Calculated properties

HSE06 run on baddeleyite-type HfO₂, vacancy-lutetium pair (V(O)–Lu(Hf)), at the O site with 3 Hf neighbors (average distance 2.08 Å), spin moment 0 μB in the +1 charge state and 1 μB in the 0 charge state, with the 0 charge state in a metastable structure (remark: such energies were too low in their lab check) finished: vertical PL energy, conduction band electron captured by the defect at q = +1 = 0.43 eV, E_opt (vertical), electron photoionization to the conduction band from charge 0 = 3.06 eV